DFT results

a RhAl(001)/PbZr0.5Ti0.5O3(001)/RhAl(001) capacitor (P4mm film, Rh-terminated electrodes) under short-circuit boundary conditions (16 cation planes thick, ending in (Zr,Ti)O2 below and PbO above, ordered alloy, CsCl-type RhAl strained to fit the film, abrupt single-domain model, polarized away from the top interface, at the interface that the polarization points toward) was studied in r2SCAN+rVV10 (remark: not checked against measurements; the electrode is strained by up to 5.2%), where its areal density of contacts from the film's O to the electrode's Rh equals 12.6 per nm², its shortest length of contacts from the film's O to the electrode's Rh equals 2.20 Å, its mean length of contacts from the film's O to the electrode's Rh equals 2.20 Å, its areal density of contacts from the film's Ti to the electrode's Rh equals 12.6 per nm², its shortest length of contacts from the film's Ti to the electrode's Rh equals 2.72 Å and its mean length of contacts from the film's Ti to the electrode's Rh equals 2.74 Å.